the gas-phase dissociative electron attachment e⁻ + Ti(NH2)2 → Ti(NH2) + NH2⁻ | r2SCAN-D4//ωB97X-D3(BJ) (remark: not checked against measurements) | thermochemical threshold energy at 0 K 3.43 eV
electron-impact cracking of GeH$_{3}$(OH) gas to GeH$_{3}$⁺ + OH + 2e⁻ | B2GP-PLYP-D3(BJ)//ωB97X-D3(BJ) (remark: not checked against measurements) | thermochemical threshold energy at 0 K 12.14 eV
the gas-phase dissociative ionization e⁻ + MoCp(CO)2(NO) → Mo(CO)2(NO) + Cp⁺ + 2 e⁻ | B2GP-PLYP-D3(BJ)//ωB97X-D3(BJ) (remark: not checked against measurements; the double hybrid and the other functionals disagree; spin-contaminated) | thermochemical threshold energy at 0 K 14.23 eV
the gas-phase dissociative electron attachment e⁻ + NiF(dmamp) → Ni(dmamp)⁻ + F, dmamp: 1-dimethylamino-2-methyl-2-propoxo | r2SCAN-D4//ωB97X-D3(BJ) (remark: not checked against measurements; a ground state's spin is unsure) | thermochemical threshold energy at 0 K 5.03 eV
the gas-phase dissociative ionization e⁻ + NMe → N⁺ + CH3 + 2 e⁻ | B2GP-PLYP-D3(BJ)//ωB97X-D3(BJ) (remark: not checked against measurements) | thermochemical threshold energy at 0 K 17.57 eV
gas-phase dissociative ionization e⁻ + GeMe2(tBu) → GeMe(tBu) + CH3⁺ + 2 e⁻ | PBE0-D3(BJ)//ωB97X-D3(BJ) (remark: not checked against measurements) | thermochemical threshold energy at 0 K 12.18 eV
gas-phase dissociative electron attachment e⁻ + InMe2(OSiH3) → InMe(OSiH3)⁻ + CH3 | CCSD(T)//ωB97X-D3(BJ) (remark: not checked against measurements) | thermochemical threshold energy at 0 K 0.56 eV
gas-phase dissociative ionization e⁻ + ZnCl(NMe2) → ZnCl + NMe2⁺ + 2 e⁻ | r2SCAN-D4//ωB97X-D3(BJ) (remark: not checked against measurements; a ground state's spin is unsure; the ion is taken intact, though it has a lower isomer) | thermochemical threshold energy at 0 K 11.22 eV
dissociative electron capture by gaseous NCl$_{3}$ to give NCl$_{2}$ + Cl⁻ | B2GP-PLYP-D3(BJ)//ωB97X-D3(BJ) (remark: not checked against measurements) | thermochemical threshold energy at 0 K -2.13 eV
gas-phase ion-pair formation e⁻ + Co(CO)2(NO)(NCMe) → Co(CO)2(NO)⁻ + MeCN⁺ + e⁻, NCMe: acetonitrile | PBE0-D3(BJ)//ωB97X-D3(BJ) (remark: not checked against measurements) | thermochemical threshold energy at 0 K 10.99 eV
reaction BF$_{3}$(thf)(g) + e⁻ → BF$_{2}$(thf)⁻(g, loosely bound fragments) + F(g), thf: tetrahydrofuran | PBE0-D3(BJ)//ωB97X-D3(BJ) (remark: not checked against measurements) | thermochemical threshold energy at 0 K 6.49 eV
gas-phase dissociative electron attachment e⁻ + NiCp(OH) → NiCp + OH⁻ | ωB97M-V//ωB97X-D3(BJ) (remark: not checked against measurements) | thermochemical threshold energy at 0 K 2.24 eV
reaction SiH$_{2}$ClBr(g) + e⁻ → SiH$_{2}$Cl⁻(g) + Br(g) | r2SCAN-D4//ωB97X-D3(BJ) (remark: not checked against measurements) | thermochemical threshold energy at 0 K 2.22 eV
gas-phase ion-pair formation e⁻ + Mg(NH2)(NEtMe) → Mg(NEtMe)⁺ (rearranged) + NH2⁻ + e⁻ | B2GP-PLYP-D3(BJ)//ωB97X-D3(BJ) (remark: not checked against measurements) | thermochemical threshold energy at 0 K 9.55 eV
the gas-phase dissociative ionization e⁻ + WCl5(NCMe) → WCl5⁺ + MeCN + 2 e⁻, NCMe: acetonitrile | B2GP-PLYP-D3(BJ)//ωB97X-D3(BJ) (remark: not checked against measurements) | thermochemical threshold energy at 0 K 9.32 eV
gas-phase dissociative electron attachment e⁻ + InMe(SiMe3) → In(SiMe3) + CH3⁻ | B2GP-PLYP-D3(BJ)//ωB97X-D3(BJ) (remark: not checked against measurements) | thermochemical threshold energy at 0 K 1.39 eV
the gas-phase dissociative ionization e⁻ + As(CF3) → As + CF3⁺ + 2 e⁻ | r2SCAN-D4//ωB97X-D3(BJ) (remark: not checked against measurements) | thermochemical threshold energy at 0 K 11.40 eV
the gas-phase dissociative ionization e⁻ + GeF2Br → GeF2⁺ + Br + 2 e⁻ | B2GP-PLYP-D3(BJ)//ωB97X-D3(BJ) (remark: not checked against measurements) | thermochemical threshold energy at 0 K 12.59 eV
gas-phase EI fragmentation pathway MoOF$_{4}$ + e⁻ → MoOF$_{3}$ + F⁺ + 2e⁻ | ωB97M-V//ωB97X-D3(BJ) (remark: not checked against measurements) | thermochemical threshold energy at 0 K 21.69 eV
gas-phase dissociative electron attachment e⁻ + ZrF4(NHMe2) → ZrF4⁻ + HNMe2 | B2GP-PLYP-D3(BJ)//ωB97X-D3(BJ) (remark: not checked against measurements) | thermochemical threshold energy at 0 K 0.66 eV
gas-phase dissociative ionization e⁻ + SnEtCl2 → SnEtCl⁺ + Cl + 2 e⁻ | B2GP-PLYP-D3(BJ)//ωB97X-D3(BJ) (remark: not checked against measurements) | thermochemical threshold energy at 0 K 10.64 eV
gas-phase ion-pair dissociation e⁻ + BCl$_{2}$ → BCl⁺ + Cl⁻ + e⁻ | r2SCAN-D4//ωB97X-D3(BJ) (remark: not checked against measurements) | thermochemical threshold energy at 0 K 9.88 eV
gas-phase ion-pair formation e⁻ + CH2NHMe → MeN=CH2⁺ + H⁻ + e⁻, parent molecule: methylaminomethyl radical | CCSD(T)//ωB97X-D3(BJ) (remark: not checked against measurements) | thermochemical threshold energy at 0 K 9.81 eV
gas-phase dissociative electron attachment e⁻ + GeCl3(NHMe) → GeCl2(NHMe) + Cl⁻ | ωB97M-V//ωB97X-D3(BJ) (remark: not checked against measurements) | thermochemical threshold energy at 0 K 0.25 eV
reaction AsOI$_{2}$(g) + e⁻ → AsOI⁻(g) + I(g) | ωB97M-V//ωB97X-D3(BJ) (remark: not checked against measurements) | thermochemical threshold energy at 0 K -1.68 eV
the gas-phase dissociative electron attachment e⁻ + SnH2Me → SnH2⁻ + CH3 | B2GP-PLYP-D3(BJ)//ωB97X-D3(BJ) (remark: not checked against measurements) | thermochemical threshold energy at 0 K 0.55 eV
reaction BH$_{3}$(CO)(g) + e⁻ → BH$_{2}$(CO)⁻(g) + H(g) | CCSD(T)//ωB97X-D3(BJ) (remark: not checked against measurements) | thermochemical threshold energy at 0 K 2.15 eV
Ru(NH₂)⁻ formation by electron attachment to gas-phase RuF(NH₂) with loss of a neutral fluorine atom | CCSD(T)//ωB97X-D3(BJ) (remark: not checked against measurements; a ground state's spin is unsure) | thermochemical threshold energy at 0 K 4.21 eV
dissociative electron attachment to gas-phase In(NCO)$_{2}$ forming NCO⁻ and In(NCO) | ωB97M-V//ωB97X-D3(BJ) (remark: not checked against measurements) | thermochemical threshold energy at 0 K -1.79 eV
electron-induced heterolysis Ru(CO)(PF$_{3}$) → Ru(CO)⁺ + PF$_{3}$⁻ in the gas phase | CCSD(T)//ωB97X-D3(BJ) (remark: not checked against measurements; some of this molecule's thresholds have a large triples correction; a ground state's spin is unsure) | thermochemical threshold energy at 0 K 9.87 eV
gas-phase dissociative electron attachment e⁻ + Ni(OMe) → Ni⁻ + OCH3 | r2SCAN-D4//ωB97X-D3(BJ) (remark: not checked against measurements) | thermochemical threshold energy at 0 K 1.79 eV
the gas-phase dissociative ionization e⁻ + HfH2F2 → HfHF2 + H⁺ + 2 e⁻ | ωB97M-V//ωB97X-D3(BJ) (remark: not checked against measurements) | thermochemical threshold energy at 0 K 16.91 eV